{"compound": "intermetallic Mn2Al9", "space_group": "No. 14", "system": "interstitial aluminum (Al_i) diffusion, path: the easiest", "method": "r2SCAN on a learned potential's paths", "E_mig [eV]": 0.13}
{"compound": "magnesium cadmium telluride MgCdTe2", "space_group": "No. 160", "system": "interstitial magnesium (Mg_i) diffusion, ion charge: 2, path: the easiest", "method": "HSE06 on a learned potential's paths", "E_mig [eV]": 0.74}